DFT results

Calculations on interstitial O in amorphous In-Ga-Zn-O with an In:Ga:Zn atomic ratio of 1:2:1 (charge -2, as an oxide ion, with O bonded to Ga at 1.96 Å, In at 2.16 Å, In at 2.22 Å, In at 2.26 Å) with r2SCAN meta-GGA (remark: a learned potential made the glass) yield a highest harmonic wavenumber of the defect with the host atoms frozen of 531 cm-1 and a Bader partial charge on that oxygen of -1.31 e.
Calculations on an In atom (bonded to 6 O; 3.73 Å from the defect) at interstitial H (charge +1; as a hydroxyl; nearest metals In at 2.6 Å, In at 2.6 Å, In at 3.0 Å, In at 3.1 Å and In at 3.2 Å) in In-Ga-Zn oxide (amorphous, 10:1:1 metal atomic ratio) with r2SCAN meta-GGA (remark: such values missed their lab check, which had only other elements; a learned potential made the glass; includes a lasting rearrangement of the glass) yield a ¹¹⁵In quadrupole coupling C_Q (eQV_zz/h) of 227 MHz and an electric-field-gradient (EFG) asymmetry η of 0.44.
Calculations on the gas-phase dissociation AsEt2 → AsEt + C2H5 with PBE0-D3(BJ)//ωB97X-D3(BJ) (remark: not checked against measurements) yield a bond dissociation energy at 0 K of 2.39 eV.
With LAK on r2SCAN geometries, we obtain for an O atom (neighbours Ga at 1.87 Å (which has 4 O), Ga at 2.04 Å (5 O), Zn at 2.24 Å (5 O), In at 2.25 Å (6 O), Zn at 2.48 Å (3 O); 3.72 Å from the defect) at an O vacancy (charge 0; the missing O was bonded to 1 In and 2 Zn; nearest metals Zn at 1.4 Å, In at 1.7 Å, Zn at 1.8 Å, In at 3.2 Å and Zn at 3.5 Å) in a-InGaZnO<sub>4</sub> obtained at a quenching rate of 270 K ps⁻¹ (remark: such values missed their lab check; a learned potential made the glass; the structure isn't a minimum in HSE06) a nuclear quadrupole coupling constant C_Q of ¹⁷O of 3.76 MHz and an electric-field-gradient (EFG) asymmetry η of 0.44.
With rev-vdW-DF2, we obtain for *ScI3 + *AlCl2 → *AlCl2I + *ScI2 on the mixed Al/Sc-terminated Al3Sc(111) surface (remark: this method missed its lab check; the barrier may be too low, as DFT didn't follow the whole path; a lower minimum lies just before the saddle; the top lies below the separated reactants or products) an E<sub>TS</sub> − E<sub>IS</sub>, with the reactants adsorbed separately as the initial state of 0.43 eV.
Calculations on hafnium on the gallium site (Hf<sub>Ga</sub>) in monoclinic Ga<sub>2</sub>O<sub>3</sub> (charge +1, on the Ga site with 6 O at 1.94 to 2.07 Å, atom: O with 2 Ga at 1.86 to 1.99 Å and 1 Hf at 2.01 Å, 2.0 Å from the defect) with r2SCAN meta-GGA yield a net Bader charge on O in the ground state of -1.30 e and a change in O Bader charge relative to the perfect crystal of 0.00 e.
Calculations on an O atom (bonded to 3 In; 3.03 Å from the defect) at interstitial H (charge +1; as a hydroxyl; nearest metals In at 2.6 Å, In at 2.6 Å, In at 2.9 Å, In at 3.0 Å and In at 3.2 Å) in amorphous In<sub>2</sub>O<sub>3</sub> with HSE06 on r2SCAN geometries (remark: such values missed their lab check; a learned potential made the glass) yield a nuclear quadrupole coupling constant C_Q of ¹⁷O of 3.95 MHz.
Calculations on gaseous TiHF3⁺ (doublet, rearranged, cation of: trifluorohydridotitanium) with ωB97X-D3(BJ) yield a zero-point energy of 0.421 eV, a lowest harmonic vibrational wavenumber of 66 cm-1 and a highest normal-mode frequency (harmonic) of 3870 cm-1.
Calculations on the nitrogen-on-oxygen substitutional defect in amorphous indium-gallium-zinc oxide (In:Ga:Zn molar ratio of 1:1:2) (O site with initial bond lengths O–Zn = 1.94 and 2.00 Å, O–In = 2.12 Å, O–Ga = 2.14 Å) with DD-PBE0 (remark: a learned potential made the glass; not checked against measurements, and a related check on crystals missed; a single hole may be bound too weakly; one site in one model) yield an effective electron correlation energy (U) of 0.02 eV.
Calculations on SiH<sub>3</sub>(NiPr<sub>2</sub>) on a suspended single layer of WSe<sub>2</sub> (associative (non-dissociative) adsorption at 0.66 nm⁻²) with r2SCAN+rVV10 yield a surface distortion energy of 0.00 eV, an adsorbate preparation energy of 0.00 eV, a ΔE<sub>int</sub> of the deformed adsorbate and slab of -0.53 eV and a non-local dispersion part of the adsorption energy of -0.42 eV.
With r2SCAN meta-GGA, we obtain for Y-doped polar orthorhombic HfO<sub>2</sub> (Pca2₁) with Y on 6.25% of cation sites and charge-compensating vacancies on 1.56% of O sites (ε<sub>biax</sub> = +1%, (001) film, one Hf<sub>30</sub>Y<sub>2</sub>O<sub>63</sub> SQS, monodomain, axes: 1 long, 3 along P (P = 0 in fluorite)) (remark: not checked against measurements) a 33 component of the piezoelectric stress tensor e of -1.54 C/m², a 31 component of the piezoelectric stress tensor e of -2.29 C/m², a 32 component of the piezoelectric stress tensor e of -1.54 C/m², a 15 component of the piezoelectric stress tensor e of -0.43 C/m² and a 24 component of the piezoelectric stress tensor e of 0.49 C/m².
Calculations on gaseous CoCl(tmeda) (name: chloro(tetramethylethylenediamine)cobalt) with ωB97M-V//ωB97X-D3(BJ) (remark: not checked against measurements; an electronic state is unsure) yield an IE_v of 5.67 eV.
Calculations on cyclo[CH(SiI3)CHCHCHCH] adsorbed on Si-terminated NiSi2(111) with detailed balance with unit sticking on optB88-vdW//rev-vdW-DF2 (remark: the same calculation in rev-vdW-DF2 missed its lab check on binding energies) yield a log10(k<sub>des</sub>/s⁻¹) at 200 °C of 1.4, a log10(k<sub>des</sub>/s⁻¹) at 300 °C of 4.6 and a log10(k<sub>des</sub>/s⁻¹) at 400 °C of 6.8.
Calculations on chlorine on the nitrogen site (Cl<sub>N</sub>) in wurtzite AlN (charge +1, spin 1/2, about Cs symmetry, nucleus: Al with 3 N at 1.85 to 1.87 Å, 1 Cl at 2.46 Å and 2 Al at 2.59 to 2.60 Å, with the most spin) with PBEsol on HSE06 geometries yield a ²⁷Al quadrupolar coupling constant of 12.7 MHz and a spin-up minus spin-down electron count in the atom's Voronoi cell of 0.259 electrons.
Calculations on a Mo atom (in C12H11Mo; bonded to H and 9 C, and to 3 Mo of the surface) of reacted Mo(C6H6)2 (split into C12H11Mo (on Mo) and H (on Mo)) on bare Mo(110) (coverage 0.89 per nm²) with r2SCAN on r2SCAN+rVV10 geometries (remark: other products may be lower) yield a net Bader charge of the molybdenum atom in the ground state of 0.97 e, a Bader charge on core-ionised Mo, counting the hole's positive charge of 0.62 e and a core-hole-induced increase in the adsorbate's Bader electron count (overestimates CT) of 0.99.
Calculations on gaseous ZnCpMe (name: (cyclopentadienyl)(methyl)zinc) with PBE0-D3(BJ)//ωB97X-D3(BJ) (remark: not checked against measurements; the ion is at best metastable) yield an EA_ad (rearranged anion structure) of -0.14 eV and a VDE of the rearranged anion of 0.87 eV.